When a Zn atom (with a share of the trapped electrons; neighbours O at 1.97, 2.13 and 2.17 Å; nearest metal In at 2.63 Å; 1.83 Å from the defect) at an O vacancy holding one H (charge -1; as H on metal; the missing O was bonded to 2 In, 1 Ga and 1 Zn; nearest metals Zn at 1.8 Å, In at 1.8 Å, Ga at 1.9 Å, In at 2.7 Å and Ga at 3.3 Å) in non-crystalline InGaZnO4 formed by cooling at 270 kelvin per picosecond is calculated with HSE06 ΔSCF on r2SCAN geometries (remark: not checked against measurements; a learned potential made the glass; it may ionize in a larger cell; metals trap two of the electrons, and in HSE06 such forms are almost never as stable as charge +1; includes a lasting rearrangement of the glass; without the cell's charged background, about 0.2 eV higher per unit of positive charge), the Zn 2p core-level binding energy shift relative to the Zn average in the defect-free film is -0.11 eV.